Task: estimate the HSE06 (partly with r2SCAN force constants) + T-matrix and Boltzmann transport result for a Se-for-C substitution in 3C-carborundum (+2 charge state, 1 × 10²⁰ defects per cm³, excluding phonon scattering by free carriers) (remark: the same calculation in r2SCAN missed its lab check on dopants that give free carriers; may not be converged in the phonon mesh).
Answer: lattice thermal conductivity at 300 K (with only the defect's mass change) 236 W/(m K)

Q: What does hybrid DFT (HSE06) give for Mn on Hf's site in monoclinic HfO2 (space group P21/c) (charge -2, spin 5/2, about C1 symmetry, nucleus: O with 3 Hf at 2.10 to 2.19 Å and 1 Mn at 2.22 Å, 2.22 Å from the atom with the most spin, mean of 2 alike)?
A: The isotropic ¹⁷O hyperfine coupling a is -6.11 MHz, the axial ¹⁷O hyperfine coupling b (A∥ = a + 2b) is -0.97 MHz, the quadrupole coupling eQVzz/h of ¹⁷O is -0.63 MHz, the field-gradient asymmetry η is 0.75, the net spin on the atom (in its Voronoi cell) is 0.036 electrons and the net s spin on the atom (in its PAW sphere) is 0.003 electrons.

Q: What does ωB97M-V/SMD//B3LYP-D4 give for the aqueous cleavage of the In-O bond of [In(OH)3-OSi(OH)3]⁻ (a cluster model of a silicate of In) by acid hydrolysis with H3O⁺ (3 further explicit waters, etchant at 1 mol/L, hydrolysis) (remark: this method missed its lab check; the metal has fewer neighbors than in many solids, so may react far more easily than its film; the metal may hold too few waters; ωB97M-V's barriers on metals are below measured ones; forms with a further bridge, which can be much lower, were left out)?
A: The Gibbs energy barrier at 25 °C (largest rise from the reactants or any minimum reached first) is 38.9 kJ/mol and the log10 of the Eyring rate per bond in s⁻¹ (25 °C, 1 mol/L of etchant) is 6.0.

Q: What does HSE06 ΔSCF on r2SCAN+rVV10 geometries give for an Al atom (in C3H9AlNO; bonded to O and N, and to 2 N of the surface) of the adsorbed product of the step N-AlMe(OiPr)* + NH3 → N-Al(NH2)(OiPr)* + CH4 (earlier: AlMe2(OiPr) monomer binds at N-H and loses Me as CH4) on (10-10) surface of AlN with one NH2 group bound to each outermost aluminum atom and one hydrogen atom to each outermost nitrogen atom (adsorbed at a surface density of 1.08 × 10¹⁴ per cm²) (remark: its lab check passed, but had no case like this; the product may have lower forms)?
A: The core-level Al 2p3/2 binding-energy shift (relative to the substrate's own line) is 0.29 eV.

Q: What does RPBE//rev-vdW-DF2 give for the reaction MoH2Cp2* → MoH2(Cp)* + (Cp)* on Mo(110) precovered with 11.4 O per nm² (A = 1.75 nm²) (remark: the layer has a lower arrangement that the search missed; the barrier may be far too high, as the path may not begin at the reactant's lowest pose; the reactant is unbound in this method, so this means little)?
A: The activation barrier from the adsorbed reactant is 2.12 eV.

Q: What does DD-PBE0 on HSE06 geometries give for a Si vacancy in beta-trisilicon tetranitride (space group No. 176) (charge -3, spin 1/2, about Cs symmetry, nucleus: N with 2 Si at 1.62 Å, 3.04 Å from the atom with the most spin, mean of 2 alike)?
A: The isotropic ¹⁴N hyperfine coupling a is 4.53 MHz, the axial ¹⁴N hyperfine coupling b (A∥ = a + 2b) is 1.16 MHz, the quadrupole coupling eQVzz/h of ¹⁴N is 0.95 MHz and the net spin on the atom (in its Voronoi cell) is 0.021 electrons.

Task: estimate the rev-vdW-DF2 result for *SiHF → *SiF + *H over Rh(111) (remark: the saddle is mainly another motion than the bond's breaking).
Answer: Si-H distance in the transition state (breaking bond) 1.51 Å, magnitude of the transition state's imaginary frequency (rigid slab) 38 cm-1, net Bader charge on the adsorbate in the transition state 0.58 e and zero-point correction to the forward barrier -0.01 eV

Task: estimate the HISS result for a Ga dangling bond (backed by three As) with added H near the interface of HfO2 on GaAs(110) (0.9 Å into GaAs from interface 1 (top (110) face of GaAs, in contact with HfO2)) (remark: one site in one model; a lower structure may be missing; not checked against measurements).
Answer: passivation reaction energy (negative if exothermic) exchanging atoms with H2 molecules (Fermi level at mid-gap of GaAs) -0.52 eV

Q: What does DFT (r2SCAN) give for an In atom (neighbours O at 2.11, 2.21, 2.22, 2.51 and 2.60 Å; nearest metal Zn at 3.08 Å; 1.88 Å from the defect) with the most spin in its sphere at an O vacancy (charge +1; the missing O was bonded to 4 In; nearest metals In at 1.9 Å, In at 2.2 Å, In at 2.7 Å, In at 2.7 Å and Zn at 3.1 Å) in amorphous InZnO_x (In/Zn = 1/1) (remark: a learned potential made the glass; it may ionize in a larger cell; this form is never the stable one in HSE06)?
A: The net s spin on the atom (in its PAW sphere) is 0.112 electrons, the net p spin on the atom (in its PAW sphere) is 0.050 electrons and the net d spin on the atom (in its PAW sphere) is 0.003 electrons.

Q: What does rev-vdW-DF2 give for the dissociation of adsorbed RuO2 into adsorbed RuO and adsorbed O on the Ru/Si-terminated (110) surface of CsCl-type RuSi (remark: the barrier may be too low, as DFT didn't follow the whole path; the barrier may be far too high, as the path may not begin at the reactant's lowest pose)?
A: The Ru-O distance in the transition state (breaking bond) is 2.85 Å, the magnitude of the transition state's imaginary frequency (rigid slab) is 112 cm-1, the net Bader charge on the adsorbate in the transition state is -1.97 e and the zero-point correction to the forward barrier is -0.04 eV.

Q: What does PW6B95-D3(BJ)//ωB97X-D3(BJ) give for an intermediate of the gas-phase reaction Si(OCH3)3(CH2CH2CH3) + Si(NH2)4 → Si(NH2)(OCH3)2(CH2CH2CH3) + Si(NH2)3(OCH3) (singlet, with both the old and the new bonds; second reactant: a molecular model of an amino group; surface modeled: silicon nitride) (remark: not checked against measurements)?
A: The enthalpy at 298 K relative to the separated reactants is 37.2 kJ/mol.

Q: What does r2SCAN-D4//ωB97X-D3(BJ) give for the gas-phase dissociative electron attachment e⁻ + SnMe3(NH2) → SnMe2(NH2)⁻ + CH3 (remark: not checked against measurements)?
A: The thermochemical threshold energy at 0 K is 1.00 eV.

Task: estimate the RPBE on rescaled r2SCAN geometries result for a freestanding 0.64-nm-thick (110)-oriented thin film of IrAl (space group No. 221) (3 atomic planes, ordered array of 7.9 N adatoms per nm² on the upper surface, at 300 K, current flow in the [1-10] direction) (remark: not checked against measurements).
Answer: ballistic conductance per width 5.55 G₀/nm, ballistic conductance per cross-sectional area 0.669 ×10¹⁵ S/m², ratio to the bulk's ballistic conductance per area 2.08, ratio to the bulk's conductivity (at the same constant relaxation time) 1.07 and ratio to the clean film's ballistic conductance (along the same crystal direction) 0.782

Task: estimate the r2SCAN + Boltzmann transport result for Al6Re (space group Cmcm) (remark: this method missed its lab check).
Answer: phonon-limited resistivity at 673 K (along a) 190 μΩ cm, phonon-limited resistivity at 673 K (along b) 94.5 μΩ cm, phonon-limited resistivity at 673 K (along c) 107 μΩ cm and phonon-limited resistivity at 673 K (averaged over directions) 119 μΩ cm

Q: What does r2SCAN on r2SCAN+rVV10 geometries give for an S atom (bonded to H and C, and to Si of the surface) of intact adsorbed EtSH on bare Si(100) in the p(2×2) buckled-dimer reconstruction (adsorbed at a surface density of 0.85 × 10¹⁴ per cm²) (remark: at best metastable, as a reacted form is lower)?
A: The Bader charge of S (ground state) is -0.21 e, the Bader charge of S (with the core hole, counting its charge) is -0.22 e and the adsorbate's gain of Bader electrons with the core hole (which overstates the charge transfer) is 0.45.

Task: estimate the rev-vdW-DF2 result for SiClN(CH3)2(a) → SiN(CH3)2(a) + Cl(a) on the Si-terminated (112) face of the tetragonal polymorph of MoSi2 (remark: not checked against measurements).
Answer: reaction energy (each species adsorbed separately) -0.08 eV

Q: What does ωB97M-V/SMD//B3LYP-D4 with no outer waters give for aqueous C6H4O7⁴⁻ (singlet; ligand, in any protonation state: citrate)?
A: The intrinsic atomic orbital charge on the most negative donor atom is -1.05 e.

Q: What does HSE06 on r2SCAN geometries give for an H atom (neighbours Ga at 1.59 Å (which has 3 O), Zn at 1.89 Å (3 O); nearest O at 2.68 and 2.70 Å) at an O vacancy holding two H (charge 0; as two H on metals; the missing O was bonded to 2 Ga and 2 Zn; nearest metals Ga at 1.8 Å, Zn at 2.1 Å, Ga at 2.7 Å, Zn at 2.7 Å and Zn at 3.6 Å) in amorphous InGaZnO4 of low density (5.24 g/cm³) (remark: such values missed their lab check, which had only other elements; a learned potential made the glass; includes a lasting rearrangement of the glass)?
A: The quadrupole coupling C_Q of ²H is 0.073 MHz and the field-gradient asymmetry η is 0.27.

Q: What does ωB97M-V/C-PCM//B3LYP-D4 give for Si–O bond cleavage in Si(OH)3-OSi(OH)3 (SiO2 cluster model) by two HF molecules in aqueous solution (3 more waters included explicitly, 1 mol dm⁻³ etchant with its components already associated, proceeds associatively) (remark: this method missed its lab check)?
A: The Gibbs energy barrier at 25 °C (largest rise from the reactants or any minimum reached first) is 57.0 kJ/mol and the log10 of the Eyring rate per bond in s⁻¹ (25 °C, 1 mol/L of preassociated etchant) is 2.8.

Task: estimate the r2SCAN on r2SCAN+rVV10 geometries result for the 180° domain wall on the (11-20) plane in wurtzite Al0.750Y0.250N (inversion domain boundary of armchair type, one random atomic arrangement on 240 sites, no configurational averaging) (remark: not checked against measurements; the path didn't fully converge).
Answer: mean barrier for the wall to move one step, held flat 179 mJ/m²

Task: estimate the r2SCAN+rVV10 result for the reaction O-H* + Si2H6 → O-SiH2(SiH3)* + H2 (first ligand exchange) on amorphous SiO2 with a surface OH density of 4.1 nm⁻² (simulation cell of area 1.45 nm²) (remark: one patch of a glass that a learned potential made).
Answer: zero-point correction to the activation barrier (from the adsorbed state) -0.12 eV, zero-point correction to the transition-state energy (relative to the separated reactants) -0.09 eV, zero-point correction to the adsorption energy before reaction 0.03 eV and zero-point correction to the reaction energy (from the separated reactants to the separated products) -0.17 eV

Q: What does DFT (r2SCAN) give for Li diffusing by the vacancy mechanism in zirconium(III) nitride (ZrN) (space group No. 225) (on the Zr sublattice, in a pair with one Zr vacancy)?
A: The Bader charge of Li (in the lowest state) is 0.90 e, the magnetic moment of Li (in the lowest state) is 0.0 μB, the relaxation volume (in the lowest state) is -6.4 Å³ and the shortest Li-N distance (in the lowest state) is 2.30 Å.

Task: estimate the r2SCAN-D4//PBE0-D3(BJ) result for the gas-phase reaction SiH3(NMe2) + H2O → SiH3(OH) + HNMe2 (remark: not checked against measurements).
Answer: reaction enthalpy at 298 K -36.7 kJ/mol

Task: estimate the transition-state theory with Eckart tunneling on r2SCAN-D4//ωB97X-D3(BJ) result for the gas-phase silylation reaction WF6 + SiH4 → W(SiH3)F5 + HF (remark: not checked against measurements).
Answer: log10 of the rate constant in cm³ molecule⁻¹ s⁻¹ (100 °C, high-pressure limit) -41.6, log10 of the rate constant in cm³ molecule⁻¹ s⁻¹ (200 °C, high-pressure limit) -35.4, log10 of the rate constant in cm³ molecule⁻¹ s⁻¹ (300 °C, high-pressure limit) -31.3 and log10 of the rate constant in cm³ molecule⁻¹ s⁻¹ (400 °C, high-pressure limit) -28.5